Computed values

When BeRe₂O₈ (beryllium perrhenate) (P-3m1, No. 164) is calculated with r2SCAN+rVV10, the Vzz(Be) is -0.005 ×10²¹ V/m², the η of the EFG at Be is 0.00, the absolute value of the nuclear quadrupole coupling constant of beryllium is 0.0066 MHz, the highest nuclear quadrupole resonance frequency of beryllium is 0.0033 MHz, the Vzz(Re) is -1.07 ×10²¹ V/m² and the η of the EFG at Re is 0.00.

When Y₂Ga₃ (Fdd2, No. 43) is calculated with r2SCAN, the Vzz(Y) is -1.11 ×10²¹ V/m² and the η of the EFG at Y is 0.45.

When InTi₄Te₈ (R-3m, No. 166) is calculated with r2SCAN+rVV10, the Vzz(In) is -2.55 ×10²¹ V/m², the η of the EFG at In is 0.00, the absolute value of the nuclear quadrupole coupling constant of indium is 47.6 MHz and the highest nuclear quadrupole resonance frequency of indium is 7.94 MHz.

When Y₅RhS₄ (I4/mmm, No. 139) is calculated with r2SCAN, the Vzz(Rh) is 3.89 ×10²¹ V/m² and the η of the EFG at Rh is 0.00.

We ran r2SCAN+rVV10 on FrKS (P4/nmm, No. 129) and found that its Vzz(S) is 0.22 ×10²¹ V/m², its η of the EFG at S is 0.00, its absolute value of the nuclear quadrupole coupling constant of sulfur is 0.367 MHz and its highest nuclear quadrupole resonance frequency of sulfur is 0.183 MHz.

When Y₄Rh₇Sn₆ (Im-3m, No. 229) is calculated with r2SCAN, the Vzz(Y) is 12.1 ×10²¹ V/m², the η of the EFG at Y is 0.00, the Vzz(Sn) is 4.73 ×10²¹ V/m² and the η of the EFG at Sn is 0.00.

We ran r2SCAN+rVV10 on C₉H₅ClN₂OS (P-1, No. 2) and found that its Vzz(O) is 14.6 ×10²¹ V/m², its η of the EFG at O is 0.39, its absolute value of the nuclear quadrupole coupling constant of oxygen is 9.05 MHz, its highest nuclear quadrupole resonance frequency of oxygen is 2.64 MHz, its Vzz(S) is -25.2 ×10²¹ V/m² and its η of the EFG at S is 0.73.

When Nb₄CoGa (P4/mcc, No. 124) is calculated with r2SCAN, the Vzz(Nb) is 5.55 ×10²¹ V/m², the η of the EFG at Nb is 0.37, the absolute value of the nuclear quadrupole coupling constant of niobium is 42.9 MHz, the highest nuclear quadrupole resonance frequency of niobium is 7.07 MHz, the Vzz(Co) is 3.07 ×10²¹ V/m² and the η of the EFG at Co is 0.00.

When Gd(TeO₃)F (P2₁/m, No. 11) is calculated with r2SCAN, the Vzz(Gd) is 6.35 ×10²¹ V/m², the η of the EFG at Gd is 0.49, the absolute value of the nuclear quadrupole coupling constant of gadolinium is 195 MHz, the highest nuclear quadrupole resonance frequency of gadolinium is 101 MHz, the Vzz(Te) is -44.0 ×10²¹ V/m² and the η of the EFG at Te is 0.27.

We ran r2SCAN on Ti4GeSiN2 (P-6m2) and found that its Vzz(Ge) is -19.5 ×10²¹ V/m², its η of the EFG at Ge is 0.00, its absolute value of the nuclear quadrupole coupling constant of germanium is 92.4 MHz, its highest nuclear quadrupole resonance frequency of germanium is 15.4 MHz, its Vzz(Si) is -7.82 ×10²¹ V/m² and its η of the EFG at Si is 0.00.

We ran r2SCAN on HfZr2TiN (P4/mmm) and found that its Vzz(Hf) is -34.4 ×10²¹ V/m², its η of the EFG at Hf is 0.00, its absolute value of the nuclear quadrupole coupling constant of hafnium is 2805 MHz, its highest nuclear quadrupole resonance frequency of hafnium is 601 MHz, its Vzz(Zr) is -12.4 ×10²¹ V/m² and its η of the EFG at Zr is 0.05.

When Tl₃BiTe (P2₁/m, No. 11) is calculated with r2SCAN+rVV10, the Vzz(Bi) is -56.4 ×10²¹ V/m², the η of the EFG at Bi is 0.24, the absolute value of the nuclear quadrupole coupling constant of bismuth is 575 MHz, the highest nuclear quadrupole resonance frequency of bismuth is 95.4 MHz, the Vzz(Te) is 7.48 ×10²¹ V/m² and the η of the EFG at Te is 0.46.

When BaNp₄O₁₂ (C2/m, No. 12) is calculated with r2SCAN+U, the Vzz(Ba) is -4.72 ×10²¹ V/m², the η of the EFG at Ba is 0.68, the absolute value of the nuclear quadrupole coupling constant of barium is 26.9 MHz and the highest nuclear quadrupole resonance frequency of barium is 14.5 MHz.

We ran r2SCAN on LiAcAsH (P4/nmm) and found that its Vzz(Li) is -0.005 ×10²¹ V/m², its η of the EFG at Li is 0.00, its absolute value of the nuclear quadrupole coupling constant of lithium is 0.0053 MHz, its highest nuclear quadrupole resonance frequency of lithium is 0.0026 MHz, its Vzz(Ac) is 23.0 ×10²¹ V/m² and its η of the EFG at Ac is 0.00.

When LaScTeO6 (P-31c) is calculated with r2SCAN, the Vzz(La) is -5.44 ×10²¹ V/m², the η of the EFG at La is 0.00, the absolute value of the nuclear quadrupole coupling constant of lanthanum is 27.1 MHz, the highest nuclear quadrupole resonance frequency of lanthanum is 5.81 MHz, the Vzz(Sc) is 2.67 ×10²¹ V/m² and the η of the EFG at Sc is 0.00.

We ran r2SCAN+U on Mg₁₄NiCrO₁₆ (P4/mmm, No. 123) and found that its Vzz(Ni) is -12.7 ×10²¹ V/m², its η of the EFG at Ni is 0.00, its absolute value of the nuclear quadrupole coupling constant of nickel is 49.7 MHz, its highest nuclear quadrupole resonance frequency of nickel is 24.8 MHz, its Vzz(Cr) is -8.24 ×10²¹ V/m² and its η of the EFG at Cr is 0.00.

When Cs₂SrMgSb₂ (Ibam, No. 72) is calculated with r2SCAN+rVV10, the Vzz(Cs) is -5.13 ×10²¹ V/m², the η of the EFG at Cs is 0.70, the absolute value of the nuclear quadrupole coupling constant of cesium is 0.426 MHz, the highest nuclear quadrupole resonance frequency of cesium is 0.086 MHz, the Vzz(Sr) is 5.65 ×10²¹ V/m² and the η of the EFG at Sr is 0.49.

We ran r2SCAN on Ti2RhPt6 (C2/m) and found that its Vzz(Ti) is 1.21 ×10²¹ V/m², its η of the EFG at Ti is 0.12, its absolute value of the nuclear quadrupole coupling constant of titanium is 7.25 MHz, its highest nuclear quadrupole resonance frequency of titanium is 1.55 MHz, its Vzz(Rh) is -5.91 ×10²¹ V/m² and its η of the EFG at Rh is 0.07.

When SrCuGa (P-62m) is calculated with r2SCAN, the Vzz(Sr) is 4.37 ×10²¹ V/m², the η of the EFG at Sr is 0.15, the absolute value of the nuclear quadrupole coupling constant of strontium is 32.2 MHz, the highest nuclear quadrupole resonance frequency of strontium is 5.36 MHz, the Vzz(Ga) is -2.48 ×10²¹ V/m² and the η of the EFG at Ga is 0.24.

When GdPaRh2 (P21/m) is calculated with r2SCAN, the Vzz(Gd) is -2.86 ×10²¹ V/m², the η of the EFG at Gd is 0.98, the absolute value of the nuclear quadrupole coupling constant of gadolinium is 87.9 MHz and the highest nuclear quadrupole resonance frequency of gadolinium is 50.5 MHz.

When TbNiGa₂ (Cmcm, No. 63) is calculated with r2SCAN, the Vzz(Ni) is 3.35 ×10²¹ V/m², the η of the EFG at Ni is 0.63, the absolute value of the nuclear quadrupole coupling constant of nickel is 13.1 MHz, the highest nuclear quadrupole resonance frequency of nickel is 6.97 MHz, the Vzz(Ga) is 6.63 ×10²¹ V/m² and the η of the EFG at Ga is 0.09.

We ran r2SCAN on Ga2AlCrS6 (C2/c) and found that its Vzz(Ga) is 3.47 ×10²¹ V/m², its η of the EFG at Ga is 0.91, its absolute value of the nuclear quadrupole coupling constant of gallium is 14.3 MHz, its highest nuclear quadrupole resonance frequency of gallium is 8.09 MHz, its Vzz(Al) is -1.34 ×10²¹ V/m² and its η of the EFG at Al is 0.03.

When Pt₆Cu₅Ge (Cmmm, No. 65) is calculated with r2SCAN, the Vzz(Ge) is -3.12 ×10²¹ V/m², the η of the EFG at Ge is 0.92, the absolute value of the nuclear quadrupole coupling constant of germanium is 14.8 MHz and the highest nuclear quadrupole resonance frequency of germanium is 2.29 MHz.

When HfFe8Al3 (P3m1) is calculated with r2SCAN, the Vzz(Hf) is -3.56 ×10²¹ V/m², the η of the EFG at Hf is 0.00, the absolute value of the nuclear quadrupole coupling constant of hafnium is 290 MHz and the highest nuclear quadrupole resonance frequency of hafnium is 62.2 MHz.